DFT results

r2SCAN meta-GGA gives Bi2Ba2O5 in P2_1/c, #14 (biaxially strained by -2.4% in the (001) plane) a calculated minimum direct energy gap of 2.505 eV.